Computed values

With r²SCAN, we obtain for an O atom (bonded to 2 In and 1 Zn; 3.88 Å from the defect) at interstitial H (charge -1; as a hydroxyl; nearest metals In at 2.6 Å, In at 2.6 Å, Ga at 2.7 Å, Ga at 2.8 Å and In at 2.8 Å) in InGaZnO4 (amorphous, low density, 5.24 g/cm³) (remark: such values missed their lab check; a learned potential made the glass; metals trap two of the electrons, and in HSE06 such forms are almost never as stable as charge +1) a ¹⁷O NMR quadrupolar coupling parameter C_Q of 4.23 MHz and a η (EFG) of 0.72.